First-principles data

[PBEsol ΔSCF on r2SCAN geometries] Si2N2O [Cmc2_1, #36], complex formed by C replacing N and an O vacancy, charge -1, atom: N with 3 Si at 1.70 to 1.75 Å, 2.8 Å from the defect (remark: such values missed their lab check): N 1s BE shift vs. pristine crystal = -0.93 eV
[RPBE ΔSCF on r2SCAN+rVV10 geometries] bare RuAl(110) surface, N atom (bonded to 2 C and Ti; N-C 1.43 to 1.44 Å, N-Ti 1.95 Å) of intact adsorbed Ti(NMe2)4, adsorption density 1.00 nm⁻² (remark: not checked against measurements): N 1s BE shift vs. N bonded to 2 C and Ti in Ti(NMe2)4(g) (adsorbate-free surface WF added) = -0.05 eV
[RPBE ΔSCF on r2SCAN+rVV10 geometries] pristine Cu(111), N atom (bonded to 2 H and N, and to Cu of the surface; one of 2 alike) of intact adsorbed N2H4, adsorption density 1.14 nm⁻² (remark: not checked against measurements): N 1s CLS (reference: N bonded to 2 H and N in N2H4 gas, adsorbate-free surface WF added) = -0.43 eV
[HSE06 ΔSCF on r2SCAN+rVV10 geometries] clean m-ZrO2(-111), N atom (in C9H24HfN3; bonded to 2 C and Hf, and to Zr of the surface; one of 2 alike) of the adsorbed product of the step Hf(NEtMe)4 → Hf(NEtMe)3* + NEtMe*, adsorption density 0.75 nm⁻² (remark: not checked against measurements; the product may have lower forms): binding-energy offset of the N 1s photoemission line from that of N bonded to one Hf and 2 C in Hf(NMeEt)4 gas = 0.19 eV
[r2SCAN ΔSCF on r2SCAN+rVV10 geometries] amorphous InGaZnO4 with 6.9 OH groups/nm², N atom (bonded to 2 C and Zr, and to Ga of the surface; N-C 1.47 Å, N-Zr 2.35 Å, N-surface Ga 2.16 Å) of intact adsorbed ZrCp(NMe2)3, adsorption density 0.86 nm⁻² (remark: not checked against measurements; one small patch, and a learned potential made the glass; the surface is metastable, as it has a lower form; at best metastable, as a reacted form is lower): ΔBE(N 1s) relative to N bound to 2 C and Zr in CpZr(NMe2)3 vapor = 0.23 eV, initial-state part of the N 1s shift (relative to N bonded to 2 C and Zr in gaseous ZrCp(NMe2)3) = 1.32 eV, final-state (screening) part of the N 1s shift (relative to N bonded to 2 C and Zr in gaseous ZrCp(NMe2)3) = -1.09 eV
[r2SCAN ΔSCF on r2SCAN+rVV10 geometries] surface-hydroxylated m-HfO2(-111) (2.3 OH_t and 2.3 OH_br per nm²), N atom (bonded to 2 C and Si, and to Hf of the surface) of intact adsorbed SiMe3(NMe2), adsorption density 0.76 nm⁻² (remark: not checked against measurements): XPS chemical shift of N 1s with respect to N bonded to 2 C and one Si in gaseous (dimethylamino)trimethylsilane = 0.40 eV, initial-state component of the N 1s chemical shift with respect to N with one Si and 2 C neighbours in N,N-dimethyltrimethylsilylamine vapour = 1.83 eV, N 1s final-state shift relative to N bonded to 2 C and Si in gas-phase DMATMS = -1.43 eV
[r2SCAN ΔSCF on r2SCAN+rVV10 geometries] amorphous SiO2 with 4.1 OH per nm², N atom (in C8H18N2W; bonded to C and W; one of 2 alike) of the adsorbed product of the step O-H* + O-W(NtBu)2(NMe2)* → (O)2W(NtBu)2* + HNMe2 (earlier: W(NtBu)2(NMe2)2 binds at O-H and loses NMe2 as HNMe2), coverage 0.69 per nm² (remark: not checked against measurements; one small patch, and a learned potential made the glass; the surface is metastable, as it has a lower form; the product may have lower forms): core-level N 1s binding-energy shift (relative to N bonded to C and W in gaseous W(NtBu)2(NMe2)2) = 0.86 eV, initial-state part of the N 1s shift (relative to N bonded to C and W in gaseous W(NtBu)2(NMe2)2) = 1.30 eV, final-state (screening) part of the N 1s shift (relative to N bonded to C and W in gaseous W(NtBu)2(NMe2)2) = -0.44 eV
[r2SCAN ΔSCF on r2SCAN+rVV10 geometries] clean (100) surface of silicon with p(2×2) ordering of buckled dimers, N atom (bonded to 2 C and Ta, and to Si of the surface; N-C 1.49 to 1.50 Å, N-Ta 2.18 Å, N-surface Si 2.00 Å) of intact adsorbed Ta(NMe2)5, adsorption density 0.85 nm⁻² (remark: not checked against measurements; partly dissociated, with a bond stretched by over 18%; at best metastable, as a reacted form is lower): core-level N 1s binding-energy shift (relative to N bonded to 2 C and Ta in gaseous Ta(NMe2)5, 1.45, 1.45 and 1.98 Å from its heavy neighbours) = 2.16 eV, initial-state part of the N 1s shift (relative to N bonded to 2 C and Ta in gaseous Ta(NMe2)5, 1.45, 1.45 and 1.98 Å from its heavy neighbours) = 3.87 eV, final-state (screening) part of the N 1s shift (relative to N bonded to 2 C and Ta in gaseous Ta(NMe2)5, 1.45, 1.45 and 1.98 Å from its heavy neighbours) = -1.71 eV
[r2SCAN ΔSCF] zinc-blende GaAs, complex formed by N replacing As and O replacing As, charge +1, atom: N with 4 Ga at 1.97 to 2.11 Å, part of the defect (remark: such values missed their lab check; one k-point can split like atoms by about 0.3 eV): N 1s core-level binding energy shift relative to substitutional N on the As site in charge state 0 = 0.34 eV, initial-state contribution to the N 1s core-level shift relative to substitutional N on the As site in charge state 0 = 0.34 eV, final-state contribution to the N 1s core-level shift relative to N on the As site in charge state 0 = 0.00 eV
[PBEsol ΔSCF on r2SCAN geometries] wurtzite GaN [P63mc], interstitial H next to interstitial N, charge 0, atom: N with 1 H at 1.03 Å, 1 N at 1.44 Å and 2 Ga at 1.91 Å, part of the defect (remark: such values missed their lab check): N 1s BE shift vs. pristine crystal = 1.55 eV
[HSE06 ΔSCF on HSE06+D3(BJ) geometries] h-BN on monolayer WSe2, N atom (bonded to 3 B at 1.44 Å; 1.8 Å into the h-BN from the interface) in a stack (remark: atoms' shifts narrowly missed their lab check; one small model of the interface): core-level N 1s binding-energy shift (relative to the mean line inside the h-BN) = -0.08 eV
[r2SCAN ΔSCF on r2SCAN+rVV10 geometries] Ru(0001)-(2×2) with 0.25 ML of O in hcp sites, N atom (bonded to 2 C, and to Ru of the surface) of intact adsorbed imidazole, adsorption density 0.99 nm⁻² (remark: not checked against measurements): core-level N 1s binding-energy shift (relative to N bonded to 2 C in gaseous imidazole, after adding the adsorbate-free surface's work function) = 0.36 eV, initial-state part of the N 1s shift (relative to N bonded to 2 C in gaseous imidazole, after adding the adsorbate-free surface's work function) = 3.03 eV, final-state (screening) part of the N 1s shift (relative to N bonded to 2 C in gaseous imidazole, after adding the adsorbate-free surface's work function) = -2.67 eV
[PBEsol ΔSCF on HSE06 geometries] Al2O3-on-Al0.25Ga0.75N heterostructure with (0001) substrate orientation, N atom (bonded to 3 Ga at 1.87 to 1.98 Å and 1 Al at 1.94 Å; 3.2 Å from the defect's centre; 6.1 Å into the Al0.25Ga0.75N from the interface at the N face (000-1) of Al0.25Ga0.75N) at an N vacancy (charge +3; 6.1 Å into the Al0.25Ga0.75N from the interface at the N face (000-1) of Al0.25Ga0.75N) in a stack (remark: atoms' shifts narrowly missed their lab check; one small model of the interface; the glass has partly ordered): N 1s binding energy minus its average over interior sites of the Al0.25Ga0.75N without the defect = 1.25 eV, ΔE_init(N 1s) relative to the mean binding energy inside defect-free Al0.25Ga0.75N = 1.38 eV, N 1s core-level shift due to final-state screening, measured from the interior average of the Al0.25Ga0.75N with the defect absent = -0.13 eV
[PBEsol ΔSCF on r2SCAN+rVV10 geometries] bare InP(110) surface, N atom (in C6H18HfN3; bonded to 2 C and Hf; one of 2 alike) of the adsorbed product of the step Hf(NMe2)4 → Hf(NMe2)3* + NMe2*, adsorption density 0.68 nm⁻² (remark: not checked against measurements; the product may have lower forms): N 1s binding energy shift relative to N bonded to 2 C and one Hf in gas-phase TDMAH = 0.24 eV
[r2SCAN ΔSCF] ordered Hf0.5Zr0.5O2 [Pc, #7], complex formed by C replacing O and N replacing O, polar orthorhombic phase, Hf and Zr in alternate (001) planes, charge +3, on the O site with 2 Hf at 2.04 to 2.13 Å and 1 Zr at 2.17 Å and the O site with 2 Hf at 2.13 to 2.25 Å and 2 Zr at 2.13 to 2.26 Å, atom: N with 1 C at 1.31 Å, 2 Hf at 2.22 to 2.45 Å and 2 Zr at 2.27 to 2.64 Å, part of the defect (remark: such values missed their lab check): N 1s core-level binding energy shift relative to substitutional N on the O site in charge state -1 = 3.30 eV, initial-state contribution to the N 1s core-level shift relative to substitutional N on the O site in charge state -1 = 2.92 eV, final-state contribution to the N 1s core-level shift relative to N on the O site in charge state -1 = 0.38 eV
[r2SCAN ΔSCF] β-Si3N4 [P6_3/m, #176], Pb replacing Si, charge -2, atom: N with 2 Si at 1.62 Å, 1.8 Å from the defect (remark: such values missed their lab check): N 1s binding energy shift with respect to the corresponding site in the pristine bulk = -3.55 eV, N 1s core-level binding energy shift relative to the average over N sites in the perfect crystal = -3.85 eV, N 1s initial-state CLS vs. the equivalent site in defect-free bulk = -3.39 eV, screening contribution to the N 1s binding-energy shift with respect to the corresponding site in the pristine crystal = -0.16 eV
[PBEsol ΔSCF on r2SCAN+rVV10 geometries] clean Si-Co-Si trilayer-terminated CoSi2(111), N atom (in C6H18N3Si; bonded to 2 C and Si) of reacted SiH(NMe2)3 (split into C6H18N3Si (on Co and Si) and H (on Co)), adsorption density 0.91 nm⁻² (remark: not checked against measurements; other products may be lower; the hole is probably overscreened in this small cell): ΔE_B(N 1s) relative to gas-phase 3DMAS (N bound to 2 C and Si), with Φ of the adsorbate-free surface added to the adsorbate's E_B = 0.42 eV
[r2SCAN ΔSCF on r2SCAN+rVV10 geometries] pristine W(110), N atom (bonded to 3 Si, and to W of the surface) of intact adsorbed trisilylamine, adsorption density 0.88 nm⁻² (remark: not checked against measurements; partly dissociated, with a bond stretched by over 18%; at best metastable, as a reacted form is lower): N 1s chemical shift from nitrogen bonded to 3 Si in the free SiH3(NSi2H6) molecule, vacuum-referenced by adding the adsorbate-free surface's work function = -1.56 eV, initial-state N 1s CLS vs N bonded to 3 Si in SiH3(NSi2H6)(g), after adding Φ of the adsorbate-free surface = 1.40 eV, final-state (FS) term of the N 1s CLS (ref. N bound to 3 Si in SiH3(NSi2H6) gas, adsorbate-free surface WF added) = -2.96 eV
[HSE06 ΔSCF on r2SCAN geometries] BN [F-43m, #216], C replacing N, charge +1, atom: N with 4 B at 1.51 to 1.62 Å, 2.6 Å from the defect (remark: such values missed their lab check; less sure, as charge may have moved towards the hole): N 1s BE shift vs. pristine crystal = 0.86 eV
[r2SCAN ΔSCF on r2SCAN+rVV10 geometries] pristine Rh(111), N atom (bonded to 2 C, and to Rh of the surface) of intact adsorbed pyridine, adsorption density 1.01 nm⁻² (remark: not checked against measurements): core-level N 1s binding-energy shift (relative to N bonded to 2 C in gaseous pyridine, after adding the adsorbate-free surface's work function) = -1.70 eV, initial-state part of the N 1s shift (relative to N bonded to 2 C in gaseous pyridine, after adding the adsorbate-free surface's work function) = 1.69 eV, final-state (screening) part of the N 1s shift (relative to N bonded to 2 C in gaseous pyridine, after adding the adsorbate-free surface's work function) = -3.39 eV
[r2SCAN ΔSCF on r2SCAN+rVV10 geometries] Ir(111)-(2×2) with 0.25 ML of O in fcc sites, N atom (in N2; bonded to N) of reacted N2O (split into N2 (on Ir) and O (on Ir)), adsorption density 0.98 nm⁻² (remark: not checked against measurements; other products may be lower): core-level N 1s binding-energy shift (relative to N bonded to N and O in gaseous N2O, after adding the adsorbate-free surface's work function) = -7.88 eV, initial-state part of the N 1s shift (relative to N bonded to N and O in gaseous N2O, after adding the adsorbate-free surface's work function) = -2.83 eV, final-state (screening) part of the N 1s shift (relative to N bonded to N and O in gaseous N2O, after adding the adsorbate-free surface's work function) = -5.05 eV
[HSE06 ΔSCF on r2SCAN+rVV10 geometries] pristine anatase TiO2(101), N atom (in C6H18HfN3; bonded to 2 C and Hf, and to Ti of the surface; one of 2 alike) of the adsorbed product of the step Hf(NMe2)4 → Hf(NMe2)3* + NMe2*, adsorption density 0.86 nm⁻² (remark: not checked against measurements; the product may have lower forms): N 1s binding energy shift relative to N bonded to 2 C and one Hf in gas-phase TDMAH = 0.57 eV
[PBEsol ΔSCF on r2SCAN geometries] α-Al2O3 [R-3c], C on Al's site next to N on O's site, charge 0, atom: N with 1 C at 1.29 Å and 3 Al at 1.94 to 2.14 Å, part of the defect (remark: such values missed their lab check): N 1s core-level binding energy shift relative to substitutional N on the O site in charge state -1 = 3.26 eV
[PBEsol ΔSCF on r2SCAN+rVV10 geometries] NiSi(010) (clean surface, Pnma indexing, b = shortest axis), N atom (bonded to H and 2 C, and to Si of the surface) of intact adsorbed HNMe2, adsorption density 0.89 nm⁻² (remark: not checked against measurements; the thin slab distorts; the surface is metastable, as it has a lower form): core-level N 1s binding-energy shift (relative to N bonded to H and 2 C in gaseous HNMe2, after adding the adsorbate-free surface's work function) = 0.82 eV
[RPBE ΔSCF on r2SCAN+rVV10 geometries] Mo(110)-(2×1) with 0.5 ML of O in threefold hollow sites, N atom (in C6H16NSi; bonded to 2 C and Si) of reacted SiH3(NiPr2) (split into C6H16NSi (on O) and H (on Mo)), adsorption density 0.89 nm⁻² (remark: not checked against measurements; other products may be lower; the hole is probably overscreened in this small cell): N 1s CLS (reference: N bonded to 2 C and Si in SiH3(NiPr2) gas, WF of the adsorbate-free surface added) = -0.27 eV
[r2SCAN ΔSCF] 4H-SiC, complex formed by the C self-interstitial and the N interstitial, 4H polytype, charge +1, on the Si site with 4 C at 1.89 to 1.90 Å and the C site with 4 Si at 1.88 to 1.90 Å, atom: N with 1 C at 1.43 Å and 3 Si at 1.82 to 1.89 Å, part of the defect (remark: such values missed their lab check): N 1s core-level binding energy shift relative to substitutional N on the C site in charge state +1 = 0.06 eV, initial-state contribution to the N 1s core-level shift relative to substitutional N on the C site in charge state +1 = -0.24 eV, final-state contribution to the N 1s core-level shift relative to N on the C site in charge state +1 = 0.30 eV
[r2SCAN ΔSCF] 2H-WS2 [P63/mmc], N on S's site next to interstitial H, 2H polytype, at the measured lattice, charge 0, atom: N with 1 H at 1.02 Å and 3 W at 2.10 Å, part of the defect (remark: such values missed their lab check): N 1s core-level binding energy shift relative to substitutional N on the S site in charge state -1 = 2.03 eV, initial-state contribution to the N 1s core-level shift relative to substitutional N on the S site in charge state -1 = 1.49 eV, final-state contribution to the N 1s core-level shift relative to N on the S site in charge state -1 = 0.54 eV
[PBEsol ΔSCF on HSE06 geometries] (001)Si/Si3N4 structure, N atom (bonded to 3 Si at 1.70 to 1.73 Å; 3.8 Å into the amorphous Si3N4 from the interface) in a stack (remark: atoms' shifts narrowly missed their lab check; one small model of the interface): ΔE_B(N 1s) referenced to the average line position inside the a-Si3N4 layer = -0.38 eV, initial-state N 1s core-level shift with respect to the average line position inside the a-Si3N4 = -0.53 eV, ΔBE(N 1s) from final-state screening (vs. a-Si3N4 interior average) = 0.15 eV
[r2SCAN ΔSCF on HSE06 geometries] nitrided SiO2 on Si(001), N atom (bonded to 3 Si at 1.75 to 1.78 Å; 3.4 Å from the defect's centre; 2.1 Å into the amorphous SiO2 from the interface) at a Si dangling bond (backed by three Si, a centre of the Pb family) (charge 0; spin moment 1 μB; 1.0 Å into the Si from the interface) in a stack (remark: atoms' shifts narrowly missed their lab check; one small model of the interface; the mean of any spin-split line): N 1s core-level shift (CLS) referenced to the same atom in the defect-free cell = 0.00 eV
[PBEsol ΔSCF on r2SCAN geometries] C [Fd-3m, #227], substitutional N atom, charge -1, atom: N with 3 C at 1.44 Å, part of the defect (remark: such values missed their lab check): N 1s core-level binding energy shift relative to substitutional N on the C site in charge state +1 = -4.92 eV